Simulation summary

Hg2SbI2 in P-1 by PET-OMat-S+D3(BJ) (machine-learned potential) => shear modulus (Hill average) 7.23 GPa, Young's modulus (Hill average) 18.85 GPa, Poisson's ratio (Hill average) 0.303
α-ThSi2-type LaGe₂ by GGA-PBEsol => resistivity times mean free path, ρλ (along c) 14.37 10⁻¹⁶ Ω m²
CdHgS₂ in I4̄2d, no. 122 by r²SCAN => formation energy -0.52 eV/atom
Li₃SbS₄ in P4̄3m, no. 215, under biaxial strain of +1% in the (001) plane, other dimensions fixed by r²SCAN => lowest optical phonon at the zone centre (negative if imaginary) 126.0 cm⁻¹, mean electronic relative permittivity 4.114, long-wavelength refractive index (mean over directions) 2.028